crystal & system & theory & remark & result \\
\hline
amorphous InGaZnO$_4$ cooled from the melt at 270 K/ps & O atom (neighbours Ga at 1.92 Å (which has 4 O), Zn at 2.16 Å (4 O), In at 2.16 Å (6 O), In at 2.23 Å (5 O); 1.53 Å from the defect) at an O vacancy (charge +2; the missing O was bonded to 1 In and 2 Ga; nearest metals Ga at 2.0 Å, In at 2.1 Å, In at 2.8 Å, Ga at 3.0 Å and Ga at 3.1 Å), 1 eV smearing, energy calibration from the experimental ZnO peak position & r2SCAN with a full core hole & not checked against measurements; a learned potential made the glass & O K-edge XANES peak height (absolute cross section, peak 1 of 2) 1.22 Mb; σ$_{peak}$ (O K-edge, 2nd of 2 peaks) 0.89 Mb \\
amorphous 3:2:1 indium-gallium-zinc oxide & O atom (neighbours In at 2.09 Å (which has 5 O), In at 2.17 Å (6 O), In at 2.28 Å (6 O), In at 2.42 Å (6 O)), defect-free, melt-quenched sample 1, broadened by 1 eV, energy scale aligned to the experimental peak of ZnO & LAK with a full core hole on r2SCAN geometries & not checked against measurements; a learned potential made the glass & O K-edge XANES peak height (absolute cross section, peak 1 of 3) 1.07 Mb; σ$_{peak}$ (O K-edge, 2nd of 3 peaks) 0.84 Mb; O K-edge NEXAFS cross section at the 3rd of 3 maxima 0.36 Mb \\
amorphous gallium zinc oxide with an atomic Ga:Zn ratio of 2:1 & O atom (neighbours Ga at 1.81 Å (which has 4 O), Zn at 1.93 Å (4 O), Zn at 2.01 Å (4 O)), defect-free, melt-quenched sample 4, broadened by 1 eV, energy scale aligned to the experimental peak of ZnO & r2SCAN with a full core hole & not checked against measurements; a learned potential made the glass & O K-edge XANES peak height (absolute cross section, peak 1 of 2) 0.95 Mb; σ$_{peak}$ (O K-edge, 2nd of 2 peaks) 0.93 Mb \\
amorphous gallium zinc oxide with an atomic Ga:Zn ratio of 1:5 & O atom (neighbours Ga at 1.84 Å (which has 4 O), Zn at 1.90 Å (3 O), Zn at 1.95 Å (4 O); 2.86 Å from the defect) at an O vacancy (charge 0; the missing O was bonded to 4 Zn; nearest metals Zn at 1.6 Å, Zn at 1.7 Å, Zn at 1.7 Å, Zn at 2.0 Å and Zn at 3.1 Å), 1 eV smearing, energy calibration from the experimental ZnO peak position & r2SCAN with a full core hole & not checked against measurements; a learned potential made the glass & O K-edge XANES peak height (absolute cross section, peak 1 of 2) 1.00 Mb; σ$_{peak}$ (O K-edge, 2nd of 2 peaks) 0.52 Mb \\
amorphous indium zinc oxide with an atomic In:Zn ratio of 1:2 & O atom (neighbours Zn at 1.89 Å (which has 4 O), Zn at 1.90 Å (4 O), In at 2.19 Å (5 O); 3.12 Å from the defect) at an O vacancy (charge 0; the missing O was bonded to 2 In and 2 Zn; nearest metals Zn at 1.5 Å, Zn at 1.6 Å, In at 2.3 Å, In at 2.6 Å and Zn at 2.9 Å), 1 eV smearing, energy calibration from the experimental ZnO peak position & r2SCAN with half a core hole & not checked against measurements; a learned potential made the glass & O K-edge XANES peak height (absolute cross section, peak 1 of 3) 0.99 Mb; σ$_{peak}$ (O K-edge, 2nd of 3 peaks) 0.74 Mb; O K-edge NEXAFS cross section at the 3rd of 3 maxima 0.60 Mb \\
amorphous 1:4:1 indium-gallium-zinc oxide & O atom (of a hydroxyl; neighbours Ga at 1.83 Å (which has 4 O), Zn at 2.01 Å (5 O); H at 1.008 Å; 1.01 Å from the defect) at interstitial H (charge +1; as a hydroxyl; nearest metals Ga at 2.3 Å, Ga at 2.4 Å, Zn at 2.5 Å, Zn at 2.6 Å and Ga at 3.1 Å), 1 eV smearing, energy calibration from the experimental ZnO peak position & r2SCAN with a full core hole & not checked against measurements; a learned potential made the glass & O K-edge XANES peak height (absolute cross section, peak 1 of 3) 1.24 Mb; σ$_{peak}$ (O K-edge, 2nd of 3 peaks) 1.24 Mb; O K-edge NEXAFS cross section at the 3rd of 3 maxima 0.45 Mb \\